| crystal | symmetry | case | theory | remark | result |
|---|---|---|---|---|---|
| SnBrI | No. 62 | +1.5% (001) biaxial strain | LDA | - | electron band mass 0.40 m_e |
| RbKC2O2 | Cmcm | -3% uniaxial strain along [010] | r²SCAN | - | cell volume per atom 17 Å³/atom |
| CaCu3PdZn2 | Fmm2 | -0.8% biaxial strain in the (001) plane | r²SCAN | - | unit cell dimension a 4.963 Å; unit cell dimension b 9.204 Å; lattice parameter c 9.197 Å; mass per unit volume 7.398 g/cm^3; average nearest-neighbor distance 2.530 Å; minimum first-shell distance around Pd 2.551 Å |
| PtSe2O6F2 | P-3 | on the lattice of PtS2O6F2 | LDA (VWN) | - | density of states within about 0.4 eV of the Fermi energy 0.408 states/eV per atom |
| Mg2Zn5S7 | R3m | - | PBEsol | - | formation enthalpy -1.0 eV atom⁻¹ |
| YRu2NiGa4 | R-3m | on the lattice of YCo2NiGa4 | SevenNet-l3i5 (machine-learned potential) | - | K0 148 GPa |
| GaAlIn2Se6 | No. 160 | +0.75% uniaxial deformation along [11-20] | rev-vdW-DF2 | - | cell volume per atom 26 Å³/atom |
| Mo2TiS4Te2 | No. 156 | - | LDA | doubtful: it includes the strain energy of another functional's geometry | formation enthalpy -0.9 eV atom⁻¹ |
| TaK2Br6 | No. 225 | - | PET-MAD-S 1.6 (machine-learned potential) | - | cell volume per atom 32 Å³/atom |
| Cs4Au2PBi | Amm2 | - | TPSS | - | formation enthalpy -0.4 eV atom⁻¹ |
| In3Se4 | No. 166 | -3.6% uniaxial deformation along [1-100] | TASK | - | density of states within about 0.2 eV of the Fermi energy 0.144 states/eV per atom |
| Y4PtGa3 | Imm2 | at 0.5 GPa | PBEsol | - | density of states within about 0.2 eV of the Fermi energy 0.750 states/eV per atom |